Simulation summary

r2SCAN run on MnSnSe4 (C2/m), sheet, 1 layer (remark: doubtful) finished: E_vac − EF = 5.88 eV
r2SCAN run on (110)-oriented NiPtScSn surface (F-43m), 6.8 Å film finished: E_vac − EF = 4.00 eV
PBEsol run on (110)-oriented MoSi2W surface (P4mm), 13.4 Å film finished: E_vac − EF = 4.54 eV
PBEsol run on Ir3Rh, (0001)-oriented slab, about 11 Å thick, with Co for the outermost Ir finished: E_vac − EF = 5.01 eV
HSE06+D3(BJ) run on Hf3S4Te2 (C2/m), atomically thin sheet, 2 layers finished: E_vac − EF = 5.01 eV
HSE06 run on La2RuFeSi4 (Amm2), (010) surface, 4.2 Å film finished: E_vac − EF = 3.64 eV
r²SCAN+SOC run on (10-10)-oriented In3Sb2 surface (P-3m1), 17.0 Å film finished: E_vac − EF = 4.18 eV
r2SCAN run on (10-10)-oriented Ag6SnSr2 surface (P-3m1), 10.3 Å film finished: E_vac − EF = 2.81 eV
HSE06 run on (001)-oriented Al3GaGe2W3 surface (C2), 20.0 Å film finished: E_vac − EF = 4.45 eV
LDA run on Rh5V, (010)-oriented slab, about 11 Å thick, with Ir for the outermost Rh finished: E_vac − EF = 5.47 eV
r2SCAN run on CrRh2Co (I4/mmm), (100) surface, 3.7 Å film finished: E_vac − EF = 4.69 eV
r2SCAN run on (100)-oriented CuGa2Hf2 surface (P4/mbm), 9.5 Å film finished: E_vac − EF = 4.03 eV
LDA run on (100)-oriented Cu2La3Ni7 surface (C2/m), 8.2 Å film finished: E_vac − EF = 3.63 eV
r2SCAN run on NbRu3, (0001)-oriented slab, about 9 Å thick, with Co for the outermost Ru (remark: doubtful) finished: E_vac − EF = 4.49 eV
r2SCAN run on Ti3Au5 (P4/mmm), (110) surface, 4.8 Å film finished: E_vac − EF = 4.48 eV
HSE06 run on CrSe8V3 (R-3m), atomically thin sheet, 2 layers finished: E_vac − EF = 5.85 eV
r2SCAN run on (100)-oriented AlHf2 surface (I4/mcm), 6.8 Å film finished: E_vac − EF = 3.39 eV
PBEsol run on CCr2Pd2, (10-11)-oriented slab, about 7 Å thick (on the ordered crystal's own axes), with Ti for the outermost Cr finished: E_vac − EF = 4.01 eV
BLYP run on (001)-oriented CoPd2 surface (Immm), 8.1 Å film finished: E_vac − EF = 4.19 eV
r2SCAN run on VS (Pnma), (010) surface, 4.7 Å film finished: E_vac − EF = 4.37 eV
PBEsol run on AuHgS (C2/m), (001) surface, 19.4 Å film (remark: doubtful: the k-mesh, or the interpolation on it, may be too coarse) finished: E_vac − EF = 4.72 eV
r²SCAN+SOC run on (010)-oriented La6S2SbTe3 surface (C2/m), 6.5 Å film finished: E_vac − EF = 2.31 eV
r2SCAN run on (100)-oriented Ga4LaTi2 surface (I4/mmm), 6.8 Å film finished: E_vac − EF = 4.32 eV
r2SCAN run on (10-10)-oriented CoFeSi surface (P-62m), 15.2 Å film finished: E_vac − EF = 4.49 eV
LDA run on (001)-oriented NiTi3 surface (Cmcm), 8.2 Å film finished: E_vac − EF = 3.88 eV
r2SCAN run on GaPt2Y, (10-10)-oriented slab, about 11 Å thick (on the ordered crystal's own axes), with Ni for the outermost Pt finished: E_vac − EF = 3.37 eV
LDA run on (110)-oriented PPtRu surface (F-43m), 7.8 Å film finished: E_vac − EF = 5.15 eV
optPBE-vdW run on FeAs4 (C2/m), (001) surface, 18.6 Å film finished: E_vac − EF = 4.97 eV
PBEsol run on (010)-oriented Nb4W3 surface (Cm), 4.8 Å film finished: E_vac − EF = 3.72 eV
LDA run on Ba3Pd2Zn4 (C2/m), (001) surface, 8.8 Å film finished: E_vac − EF = 2.21 eV
r2SCAN run on (110)-oriented InPdPtY surface (F-43m), 4.7 Å film finished: E_vac − EF = 3.30 eV
PBEsol run on (110)-oriented NbTi surface (I4/mmm), 14.7 Å film finished: E_vac − EF = 3.58 eV